Computed values

IrLaSr [Cmcm] was studied in HSE06, where its V/N equals 33.2 Å³ per atom.

Within AM05, NiHfSi [P4/nmm] is found to have a V/N of 14.4 Å³ per atom.

Within SevenNet-0 (machine-learned potential), GaAgCuBO₄ [I4̄] is found to have a formation energy of -1.34 eV/atom.

In₂TlKCl₄ [P2/m] was studied in vdW-DF2 (remark: doubtful), where its average electron effective mass equals 0.45 m_0.

Cu₃CoNiTa [R3m] was studied in PBEsol, where its formation energy equals 0.02 eV/atom.

Within PET-MAD-S 1.6 (machine-learned potential), Pb₃BaS₄ [Cmmm] (-0.8% axial strain in the [010] direction) is found to have a strain energy E_s of 0.733 meV per atom and a uniaxial normal stress (compression negative) of -1.022 GPa.

AlGa₂ScN₄ [Pmm2] was studied in PBEsol, where its formation energy equals -1.02 eV/atom.

Within rev-vdW-DF2, Bi2S2Se [R-3m] (+1.6% uniaxial strain along [1-100], other dimensions held) is found to have a lowest zone-center optical phonon frequency (negative if imaginary) of 43.44 cm^-1.

Ti3WAl2 [P-3m1] was studied in LDA, where its density of states N(E) averaged over approximately E_F ± 0.2 eV equals 0.421 states/eV per atom.

In3Y2SbTe6 [Cm] was studied in r²SCAN, where its longitudinal sound velocity v_l (polycrystalline) equals 2.596 km/s, its transverse sound velocity v_t of the polycrystalline aggregate equals 1.515 km/s and its Debye temperature (elastic) equals 152.9 K.

Within LDA, perovskite ZnKF₃ [Pm3̄m] is found to have an average electron effective mass of 0.44 m_0.

ScIn2AlN4 [Cmmm] was studied in MACE-MPA-0 (machine-learned potential), where its V/N equals 11.5 Å³ per atom.

WHgZnO₄ [Cc] was studied in PBEsol, where its average high-frequency dielectric constant equals 6.231 and its static refractive index n(0) averaged over directions equals 2.496.

ZrS [P4/nmm] was studied in LDA (remark: doubtful), where its mean Fermi velocity ⟨v_F⟩ equals 5.221 10⁵ m/s.

SiGeO₄ [Pnc2] was studied in PBEsol, where its V/N equals 8.5 Å³ per atom.

Within LDA, CuSe [Pmmn] (fixed CuTe cell) (remark: doubtful) is found to have a mean Fermi velocity ⟨v_F⟩ of 4.142 10⁵ m/s.